[Sc(C6H4O2)(H2O)4]^+ + C6H4O2^2- = [Sc(C6H4O2)2(H2O)2]^- + 2 H2O (aqueous), ligand, in any protonation state: catecholate by LC-ωPBE-D3(BJ)/SMD//B3LYP-D4 with no outer waters (remark: the same calculation in ωB97M-V/SMD missed its lab check; the method's mean absolute error on like measurements is 10.4 log units) -> log10 of the binding constant at 25 °C 27.6